Task: estimate the DFT-r2SCAN result for NiAs-type NiTe [P63/mmc].
Answer: reflectance trough wavelength 410 nm and dip reflectivity R_dip 32 %

Q: What does DFT-r2SCAN give for CuZn2In [No. 11]?
A: The reflectance trough wavelength is 670 nm and the dip reflectivity R_dip is 78 %.

Q: What does r²SCAN+rVV10 give for CaCoSi [P4/nmm]?
A: The reflectance trough wavelength is 450 nm and the dip reflectivity R_dip is 31 %.

Q: What does r²SCAN+rVV10 give for BaCuMgTe3 [Cmcm]?
A: The reflectance trough wavelength is 690 nm and the dip reflectivity R_dip is 10 %.